According to r2SCAN-D4/SMD//B3LYP-D4, aqueous Si–H hydrolysis on silicon with NH$_{3}$ as promoter (cluster model: Si(SiH$_{3}$)$_{3}$-H) (3 further explicit waters, etchant at 1 mol/L, associative path) (remark: this method missed its lab check; the change with temperature is unreliable) has a log10 k (Eyring, per bond, k in s⁻¹, 80 °C, 1 M etchant) of -1.8.
According to r2SCAN+rVV10, GaN in the flat-layer P6_3/mmc-type hexagonal structure (planarity imposed), 50% of cation sites occupied by Sc (clamped to the wurtzite phase's (0001) plane at +2% biaxial strain, one quasi-random Ga24Sc24N48 cell) has an average Bader charge of Ga of 1.67 e, an average Bader charge of Sc of 1.88 e and an average Bader charge of N of -1.77 e.
According to TASK on r2SCAN geometries, Ga-doped 4H-SiC (P6₃mc, 3.0×10²¹ cm⁻³, 6.25% of C sites substituted) (periodic array of neutral dopants, site beside 4 Si (hexagonal), at the undoped r2SCAN lattice, site symmetry 3m, no spin-orbit coupling) (remark: not checked against measurements; another form is close in energy, and other methods may prefer it; the conduction band edge is ill-defined) has a shift upon doping of the lowest component of the split minority-spin CBM of -0.463 eV, a spectral weight of the lowest minority-spin CBM-derived level of 16 %, a doping-induced energy shift of the second-lowest CBM sublevel, minority spin of -0.189 eV, a share of the conduction-band-edge spectral weight in its second-lowest split component (minority spin) of 8 %, a shift on doping of the third-lowest level into which the conduction band edge splits (minority spin) of 0.026 eV and a spectral weight of the third-lowest level into which the conduction band edge splits (minority spin) of 10 %.
At the r2SCAN level, B trapped at a vacancy of C in Ti2AlC (space group P63/mmc) (B next to 6 Ti, including the vacancy's formation, B taken from α-rhombohedral B, removed C referred to the pure element) (remark: not checked against measurements) shows a solution energy E$_{sol}$ excluding zero-point energy of 1.58 eV.
According to rev-vdW-DF2//r2SCAN+rVV10, octafluorocyclobutane adsorbed on hydroxylated wurtzite ZnO(10-10), with 3.0 terminal OH, 3.0 bridging OH and 3.0 H2O per nm² (coverage 0.75 per nm², intact) (remark: not checked against measurements) has an adsorption energy (negative if bound) of -0.36 eV.
At the RPBE on r2SCAN geometries level, vacancy-assisted Au migration in MoSi$_{2}$ (space group I4/mmm, No. 139) (on Si's site, paired with a vacancy of Si) (remark: not checked against measurements; activation energies built on it missed their lab check) shows an activation energy for migration within the (001) plane of 0.68 eV, an upper bound on the migration barrier for three-dimensional diffusion of 1.64 eV and a highest saddle-point energy for solute jumps, relative to the most stable solute–vacancy pair of 0.16 eV.
According to r2SCAN + dilute-defect thermodynamics, Al on Ni's site paired with interstitial Ni in NiAl (space group Pm-3m) (lowest such form found) (remark: not checked against measurements) has an Arrhenius formation energy at 300 °C at exact stoichiometry of 5.63 eV, an effective formation energy at 300 °C with 0.2 at.% excess Al of 4.94 eV and an effective formation energy at 300 °C with 0.2 at.% excess Ni of 5.97 eV.
At the PBE0-D3(BJ)//ωB97X-D3(BJ) level, the gas-phase ion-pair formation e⁻ + HfCpCl → HfCl⁺ + Cp⁻ + e⁻ (remark: not checked against measurements; a ground state's spin is unsure) shows a thermodynamic threshold energy at 0 K of 9.88 eV.
At the PBE0-D3(BJ)//ωB97X-D3(BJ) level, the gas-phase dissociative electron attachment e⁻ + Si(NMe2)4 → Si(NMe2)3⁻ + NMe2 (remark: not checked against measurements) shows a thermodynamic threshold energy at 0 K of 3.09 eV.
At the r2SCAN+rVV10//rev-vdW-DF2 level, dissociation of adsorbed SiBrI into SiBr* and I* on Si-terminated t-WSi$_{2}$(112) (tetragonal) (remark: the same calculation in rev-vdW-DF2 missed its lab check; the saddle is mainly another motion than the bond's breaking) shows a transition-state energy relative to the adsorbed reactant of 0.09 eV.
According to LDA, wurtzite Al0.75Sc0.25N with Zn on 8.33% of the cation sites and O on 8.33% of the anion sites (stress-free, one quasi-random Al32Sc12Zn4N44O4 cell, uniform polarization reversal through the layered hexagonal structure) (remark: the same calculation in r2SCAN+rVV10 missed its lab check; real films switch at far lower fields) has a homogeneous-switching coercive field from the path's steepest slope, forward of 13.6 MV/cm and an intrinsic coercive field for backward switching, from the steepest slope of the energy path of 12.6 MV/cm.
According to PBEsol, wurtzite AlN with Sc on 8.33% of the cation sites ((0001) film at +1% biaxial strain, one quasi-random Al44Sc4N48 cell) (remark: the same calculation in HSE06 missed its lab check) has a calculated energy band gap (counting any defect levels) of 3.81 eV.